formula, symmetry, case, method, remark, formation enthalpy [eV]
ordered BeCd₀.₅Hg₀.₅Te₂, I4̄, "V_{Te}×, 40-atom simulation cell, with respect to the elemental phases", DFT-HSE06, doubtful: it includes the strain energy of another functional's geometry, 2.38
AuCu₅Sn₄Bi₂, P3m1, "V_{Sn}× (site 2 of 4), 36-atom simulation cell, with respect to the elemental phases", MACE-MPA-0 (machine-learned potential), -, 1.02
Ag₂Cu₂Al₃, R3m, "V_{Cu}× (next to 6 Al and 6 Cu), 28-atom simulation cell, with respect to the elemental phases", DFT-r2SCAN, -, 0.89
SrMgIrO₆, P312, "Mgᵢ×, 27-atom simulation cell, with respect to the elemental phases", DFT-r2SCAN, doubtful, -5.67